{"formula": "VCu3", "sg": "P63/mmc", "case": "on the lattice of VPd3", "xc": "HSE06", "density of states within about 0.2 eV of the Fermi level [states/eV per atom]": 0.344, "spin polarisation near the Fermi level [%]": -4.88, "largest spin moment on one atom [μB]": 2.611}